1. anatase (titania), nitrogen–nitrogen defect pair (NO–NO), charge +1, spin 1/2, about Cs symmetry, nucleus: Ti with 4 O at 1.88 to 1.93 Å and 2 N at 1.93 to 2.09 Å, 2.09 Å from the atom with the most spin: DD-PBE0 on HSE06 geometries (remark: hardly checked against measurements for such a metal; this charge is never the stable one; the orbital term is left out, and may be large) ⁴⁷Ti anisotropic hyperfine coupling b (A∥ = a + 2b) 0.92 MHz
2. hafnium orthosilicate (HfSiO4) (space group I4_1/amd), titanium–vacancy defect pair (TiHf–VO), charge -2, spin 1, about Cs symmetry, nucleus: Ti with 6 O at 2.21 to 2.55 Å, part of the defect and with the most spin: DFT-HSE06 (remark: transition-metal guests' couplings missed their lab check; the orbital term is left out, and may be large) ⁴⁷Ti anisotropic hyperfine coupling b (A∥ = a + 2b) -5.93 MHz